DFT results

Ba3Au2Sb2 [C2/m]
functional: r²SCAN+rVV10
volume-specific absorption cross-section σ_abs/V of a small sphere in H₂O (400–700 nm): 13 μm²/μm³
volume-specific absorption cross-section σ_abs/V of a small sphere in H₂O (700–1350 nm): 9.5 μm²/μm³

K3LiMn2Br9 [P-3m1]
functional: r²SCAN
Curie transition temperature: 288 K
T_ord (mean field): 496 K
Weiss temperature θW: 496 K
energy width of the spin-wave spectrum: 95 meV

UP2O8I [C2/m]
functional: r²SCAN
energy separation to the next valence band of the same spin: 0.05 eV

ScTi2Cu4 [I4/mmm]
functional: r²SCAN
magnetization M: 0.00 μ_B/atom

CoAuSn4 [P4/mmm]
functional: r²SCAN
abs(m_spin) on Co (SOC): 0.65 μB
net spin magnetisation including spin-orbit coupling: 0.51 μB per formula unit

NaSb(SO4)2 [C2/m]
functional: r²SCAN
conduction-band density-of-states effective mass: 3.7 m0
Nc at room temperature: 1.8e+20 cm^-3
splitting between the lowest and second-lowest conduction bands: 0.49 eV
hole eff. mass: 2.4 m0
hole density-of-states effective mass: 6.0 m0
effective valence band density of states (300 K): 3.7e+20 cm^-3

U2CmO6 [Cc]
functional: r²SCAN+U
effective valence band density of states (300 K): 1.8e+20 cm^-3
energy separation to the next valence band of the same spin: 0.03 eV
E_VBM − E_VBM(opposite spin): 2.60 eV

Y4PtAsSe2 [P2/m]
functional: r²SCAN
Y 4d PDOS at EF (states/eV/Y atom): 0.92
Pt 5d PDOS at EF (states/eV/Pt atom): 0.15
As 4s PDOS at EF (states/eV/As atom): 0.006
As 4p PDOS at EF (states/eV/As atom): 0.10
Se 4p PDOS at EF (states/eV/Se atom): 0.068

BaCoNb2O8 [P-1]
functional: r²SCAN+U
effective mass of holes at an angle of 8° to [1−10]: 6.6 m0
effective mass of holes at an angle of 11° to [110]: 15 m0
effective mass of holes at 11° to the ab-plane normal: 42 m0

ZrTiRh2 [P4/mmm]
functional: r²SCAN
worst-axis ρ0λ: 10.5 ×10⁻¹⁶ Ω m²

Hf2Ni2Sn [Cmmm]
functional: r²SCAN
N(EF): 0.49 per eV per atom

MgNiSi [Pnma]
functional: r²SCAN
elastic stiffness C11: 198 GPa
elastic stiffness C12: 41.9 GPa
elastic stiffness C13: 81.6 GPa
elastic stiffness C22: 239 GPa
elastic stiffness C23: 87.7 GPa
elastic stiffness C33: 204 GPa

C10H13NO3 [P-1]
functional: r²SCAN+rVV10
number of electrons in occupied 2p states per C atom: 2.8
occupied C 2p band center relative to the valence band maximum: -5.01 eV
number of electrons in occupied 1s states per H atom: 0.6
occupied H 1s band center relative to the valence band maximum: -5.95 eV
number of electrons in occupied 2p states per O atom: 4.9
occupied O 2p band center relative to the valence band maximum: -3.57 eV

Ta3Ru5 [Cmmm]
functional: r²SCAN
modulus of rigidity (G): 119 GPa
elastic modulus: 314 GPa
lateral contraction ratio ν: 0.31
ρ: 14.3 g cm⁻³
bulk modulus −V(∂P/∂V): 281 GPa
elastic anisotropy index Aᵁ: 0.44

VCr2 [Cmcm]
functional: r²SCAN
modulus of rigidity (G): 81.7 GPa
elastic modulus: 198 GPa
lateral contraction ratio ν: 0.21
ρ: 6.70 g cm⁻³
bulk modulus −V(∂P/∂V): 113 GPa
elastic anisotropy index Aᵁ: 0.39

ZnGaAlTe4 [I-4]
functional: r²SCAN + spin-orbit coupling
ΔSO: 0.83 eV
spin splitting of the valence band: 0.00 meV
coefficient α of the SOC-induced valence-band spin splitting: 0.10 eV Å
conduction-band spin splitting: 0.00 meV
linear spin-splitting coefficient of the conduction band: 0.13 eV Å